DFT results

LaMo2Si2C [P4/mmm], substitutional Sn impurity at the Si site (Sn_Si), 1 in 8; DFT (r2SCAN); lattice constant a 4.254 angstrom; c-axis lattice parameter 5.556 angstrom; average distance from the impurity site to the 5 nearest atoms 2.725 angstrom; volumetric strain based on volume per atom 2.236 %
Zr2TiGeO8 [I-4]; DFT (r2SCAN); lattice constant a 4.920 angstrom; c-axis lattice parameter 10.52 angstrom
Hf2SnS4Se2 [Cm], 2D sheet, 2 layers; DFT-LDA (remark: doubtful); CBM depth below vacuum 5.53 eV
Zr3MoHf2Ta2C4N4 [C2/m]; DFT (PBEsol); average DOS within approximately ±0.4 eV of the Fermi level 0.315 states/eV per atom; highest Γ-point phonon frequency of the simulation cell 663.4 cm⁻¹
Ni2CuTe2S4 [Cm]; rVV10; V/N 18.7 A^3/atom
Y4Fe4InGa [C2/m]; DFT (PBEsol); B_0 90 GPa
Ti2TaRu6Al3 [P-3m1], (10-10) slab, 11.1 Å film; hybrid DFT (HSE06) (remark: doubtful: it includes the strain energy of another functional's geometry); surface formation energy 2.90 J m-2
Rb2LiCrI6 [P-3m1]; DFT (PBEsol); enthalpy of formation -1.18 eV/atom